Simulation summary

* hexagonal Hf6MnAs2 in #189: r²SCAN+rVV10 calculated band gap 0.00 eV
* monoclinic V2Au in #12, +1% equibiaxial strain in (100), other strain components zero: HISS calculated band gap 0.00 eV
* NiZn2Al in P63/mmc: revTPSS calculated band gap 0.00 eV
* IrCu4Ag in P3m1, +3% uniaxial strain along [11-20], other dimensions held: r²SCAN+SOC calculated band gap 0.00 eV
* orthorhombic titanium dichloride (TiCl2) in #42, under biaxial strain of -0.5% in the (010) plane: HSE06+D3 calculated band gap 1.29 eV
* rhombohedral titanium nitride bromide (TiNBr) in #166, under biaxial strain of -0.75% in the (0001) plane: GW (G0W0 from HSE06) calculated band gap 1.76 eV
* C14H16Cu2N8S4 in P-1, at 1 GPa: HSE06+D3(BJ) calculated band gap 2.14 eV
* monoclinic Ba3Ag2Sb4 in #12, +4.5% [001]/[010] shear strain: HISS+SOC calculated band gap 0.00 eV
* trigonal Hf3Zr6Ti3Fe2Se4 in #157, pressurized to 6 GPa: DFT-HSE06 calculated band gap 0.00 eV
* monoclinic CH7P7O4 in #7, pressurized to 4.5 GPa: HSEsol calculated band gap 1.70 eV
* hexagonal PbRhO3 in #194, at the lattice parameters of BaRhO3: DFT-HSE06 calculated band gap 0.00 eV
* orthorhombic Mg2Cd3Se4Te in #44: WC calculated band gap 0.92 eV
* AgGaTe2 in I-42d, at 0.5 GPa: DFT-HSE06 calculated band gap 1.23 eV [lab value: AgGaTe2 (chalcopyrite, I-42d) at ambient pressure: band gap 1.32 eV (direct)]
* AlB2-type plutonium diboride, uniaxially strained by +1% along [0001]: DFT-r2SCAN (remark: not the ground state) calculated band gap 0.00 eV
* rhombohedral K5CuP2 in #166: DFT-PBEsol calculated band gap 0.99 eV
* TiOF in P41212: OFR2 calculated band gap 0.00 eV
* trigonal Ac2NOCl in #156: DD-RSH-CAM calculated band gap 3.51 eV
* Fe2CoNi4 in Imm2, on the lattice of Fe2PtNi4: DFT-r2SCAN calculated band gap 0.00 eV
* monoclinic Sc6AsP2Sb3 in #12, under biaxial strain of -0.5% in the (010) plane: DFT-HSE06 calculated band gap 0.00 eV
* CaSbS3 in R-3: HSE06+D3(BJ) calculated band gap 2.53 eV
* rhombohedral BaCa2Zn2MgCd in #160: DFT-HSE06 calculated band gap 0.00 eV
* tetragonal Zr3Pd4P4 in #121: PBEsol+DMFT calculated band gap 0.00 eV
* 2H-zinc sulphide: GW (G0W0 from r²SCAN) calculated band gap 3.76 eV [lab value: band gap 3.91 eV (2H, 2 K, gap at Gamma)]
* trigonal calcium astatide (CaAt2) in #164, under biaxial strain of +2% in the (0001) plane: MS1 calculated band gap 3.45 eV
* monoclinic ditungsten pentoxide (W2O5) in #15, under biaxial strain of -3% in the (001) plane: DFT-r2SCAN calculated band gap 0.00 eV
* monoclinic SrZn2YTe4 in #10: BEEF-vdW calculated band gap 0.00 eV
* D022 titanium trialuminide in #139: TM calculated band gap 0.00 eV [lab value: TiAl3 (phase not stated): band gap 0 eV (metallic, no gap)]
* rhombohedral cadmium metastannate, uniaxially strained by -1% along [11-20]: DD-RSH-CAM calculated band gap 4.09 eV [lab value: unstrained CdSnO3 (ilmenite, R-3): band gap 3.07 eV]
* cubic LiZrPdTl in #215: DFT-PBEsol calculated band gap 0.00 eV
* orthorhombic NaLiSe in #67: WC calculated band gap 1.87 eV
* tetragonal Au3Cu in #139: DFT (LDA) calculated band gap 0.00 eV [lab value: Au3Cu (ordered L1_2, Pm-3m): band gap 0 eV (metallic, no gap)]
* SnHgSe2 in I-42d: evGW0@r²SCAN calculated band gap 0.92 eV